Computed values

We ran r²SCAN+rVV10 on P at the coincidence interface of Ru(0001) with two sheets of graphene (area per solute 0.82 nm², commensurate at 13:16 surface cells, twist angle of 13.9°, in-plane strains of -1% and -1% in the graphene) (remark: not checked against measurements; an idealized interface, with no sites tried inside the graphene) and found that its solute segregation energy to the free Ru fracture surface relative to a substitutional site in bulk Ru (negative if bound) is -2.59 eV.